Calculated properties

We ran PBE+D3(BJ) on monoclinic indium aluminum gallium arsenide (In₉Al₂GaAs₁₂) (Cm) (remark: doubtful: the cell isn't fully relaxed) and found that its energy of mixing from In3AlAs4 and In3GaAs4 in the R3m structure is 0.501 meV/atom.